InGaZnO4 (IGZO) (P2/m, monoclinic), vacancy–hydrogen complex (v(Ga)–H(i)), no cation disorder, lowest-energy defect geometry at each charge
functional: DFT-HSE06
remark: not checked against measurements
lowest principal value of the elastic dipole (positive if it expands the crystal) (charge -2, Fermi level at the valence band top): -2.1 eV
middle principal value of the elastic dipole (positive if it expands the crystal) (charge -2, Fermi level at the valence band top): 4.7 eV
highest principal value of the elastic dipole (positive if it expands the crystal) (charge -2, Fermi level at the valence band top): 9.4 eV

free-standing (101) slab of tetragonal (P42/nmc) ZrO2 with 8 cation layers, indexing cell 3.6 Å × 3.6 Å × 5.2 Å, H2O uptake of 4 per 45 Å² per side
functional: r2SCAN+rVV10
remark: not checked against measurements
change from the bulk in the spacing between cation layers 1 and 2 (counted from the surface, mean of both faces): 1.1 %
change from the bulk in the spacing between cation layers 2 and 3 (counted from the surface, mean of both faces): 0.5 %
change from the bulk in the spacing between cation layers 3 and 4 (counted from the surface, mean of both faces): 0.2 %
change from the bulk in the spacing between cation layers 4 and 5 (counted from the surface, mean of both faces): 0.3 %

pristine copper (111) substrate, F atom (in FN; bonded to N) of reacted NF3 (split into FN (on Cu) and 2 × F (on Cu)), θ = 1.14 nm⁻²
functional: r2SCAN on r2SCAN+rVV10 geometries
remark: other products may be lower
Bader charge of F (ground state): -0.33 e
Bader charge of F (with the core hole, counting its charge): 0.12 e
adsorbate's gain of Bader electrons with the core hole (which overstates the charge transfer): 0.76

gaseous AlMe2(NHMe), name: dimethyl(methylamido)aluminium
functional: B2GP-PLYP-D3(BJ)//ωB97X-D3(BJ)
vertical ionization energy: 8.74 eV

amorphous HfO2 with 6.7 OH/nm², trimethoxy(phenyl)silane adsorbed, simulation cell cross-section 1.19 nm²
functional: transition-state theory on rev-vdW-DF2//r2SCAN+rVV10
remark: not checked against measurements; includes a surface proton's move; one patch of a glass that a learned potential made
Arrhenius activation energy of molecular desorption (250 °C): 1.28 eV
log10 of the rate constant of molecular desorption in s⁻¹ (150 °C): 6.5
log10 of the rate constant of molecular desorption in s⁻¹ (250 °C): 9.4
log10 of the rate constant of molecular desorption in s⁻¹ (350 °C): 11.4
log10 of the rate constant of molecular desorption in s⁻¹ (450 °C): 12.8

OH-terminated α-cristobalite SiO2(101) with 4.9 single Si-OH groups per nm², band of the rock of CH2 bonded to C and N (mixed with the rock of CH3 bonded to C; rock of CH3 bonded to N; the higher in wavenumber of 2 such; one mode per cell) at the reacting site after the step O-H* + Hf(NEtMe)4 → O-Hf(NEtMe)3* + HNEtMe, supercell cross-section 1.6 nm²
functional: rev-vdW-DF2
remark: not checked against measurements; the product may have lower forms
infrared intensity (per cell, field normal to the surface): 0.5 km/mol

N on O's site in amorphous In-Zn oxide (In:Zn = 1:5), mean over sites, Fermi level at the conduction band minimum, against ½N2 and ½O2
functional: DD-PBE0
remark: a learned potential made the glass; not checked against measurements, and a related check on crystals missed; a single hole may be bound too weakly
formation energy (charge 0): 4.75 eV

CH3NC(CH3)NC* + O* -> CH2NC(CH3)NC* + OH* on Ru (0001)
functional: r2SCAN+rVV10//rev-vdW-DF2
remark: the same calculation in rev-vdW-DF2 missed its lab check
activation barrier from the separately adsorbed reactants: 1.42 eV

clean (110) surface of molybdenum, reaction Mo(MeCp)(CO)2(NO) → Mo(MeCp)(CO)2(NO)* (between the inhibitors; Mo(MeCp)(CO)2(NO) = dicarbonyl(methylcyclopentadienyl)(nitrosyl)molybdenum) at a full inhibitor layer of (dimethylamino)trimethylsilane (bound by SiMe3(NMe2) → SiC5H14N* + ½ H2; 2.0 per nm²), 1.54 nm² periodic slab, gas held at 10 Pa
functional: transition-state theory on r2SCAN+rVV10
remark: not checked against measurements; from a constrained structure, not a true saddle; the inhibitors move aside, over an unknown barrier; the top may be a constrained point on the way into the layer; with estimated vibrations
log10 of the net rate per site in s⁻¹, ignoring competing reactions (150 °C): -0.4
log10 of the net rate per site in s⁻¹, ignoring competing reactions (250 °C): -0.7
log10 of the net rate per site in s⁻¹, ignoring competing reactions (350 °C): -0.9

ZnO (P63mc) with Al on 1.39% of the Zn sites (5.9×10²⁰ cm⁻³), periodic array of neutral dopants, at the undoped r2SCAN lattice, no spin-orbit coupling
functional: DFT-r2SCAN
remark: not checked against measurements
band velocity relative to the undoped band's (corrected for the array's band folding, at the Fermi surface): 1
spectral weight kept by the unfolded band (at the Fermi surface): 99 %
share of the band on Al (at the Fermi surface): 0.3 %
share of the band on the replaced atom before doping (at the Fermi surface): 0.6 %

gaseous SnH2(OH), name: dihydrido(hydroxo)tin
functional: binary-encounter-Bethe (BEB) theory on Hartree-Fock orbitals with an ωB97M-V threshold
remark: not checked against measurements
total electron-impact ionization cross section at 10 eV: 0.244 Å²
total electron-impact ionization cross section at 12 eV: 0.539 Å²
total electron-impact ionization cross section at 15 eV: 1.35 Å²
total electron-impact ionization cross section at 20 eV: 2.83 Å²
total electron-impact ionization cross section at 30 eV: 4.84 Å²
total electron-impact ionization cross section at 50 eV: 6.24 Å²

gas-phase reaction AsCl2(NH2) → AsCl2 + NH2
functional: r2SCAN-D4//PBE0-D3(BJ)
remark: not checked against measurements
bond dissociation enthalpy at 298 K: 275.2 kJ/mol

InAs (indium arsenide) (F-43m, cubic), intrinsic stacking fault (ISF) on (111), hole concentration 10×10²⁰ cm⁻³
functional: DFT-r2SCAN
expansion normal to the fault: 0.03 Å

4H-silicon carbide (P6_3mc, hexagonal), chlorine–hydrogen complex (Cl(C)–H(i)), 4H polytype, charge +2, Cs symmetry, local vibrational mode: the highest of 3, mainly a stretch of Si-H
functional: DFT-r2SCAN
remark: the structure may be metastable in r2SCAN
share of the mode's kinetic energy (on the defect's H): 0.98
angle of the motion from the c axis (for the defect's H): 69 degrees

amorphous Si3N4 with 4.3 NH2 and 4.3 NH per nm², surface N atom (bonded to 3 H and Si; donating an H bond to N; 0.8 Å below the adsorbate-free surface's top heavy atom) beside intact adsorbed SiCl4, coverage 0.86 per nm²
functional: r2SCAN on r2SCAN+rVV10 geometries
remark: one small patch, and a learned potential made the glass; the surface is metastable, as it has a lower form; a bond of the surface opens
Bader charge of N (ground state): -1.54 e
Bader charge of N (with the core hole, counting its charge): -1.42 e

H2S adsorbed on Si(100)-(2×1), with one OH and one H on each dimer, and every OH on the same side of the row, coverage 0.85 per nm², intact
functional: r2SCAN+rVV10
net Bader charge on the adsorbate: 0.03 e
vacuum level shift on adsorption: 0.26 eV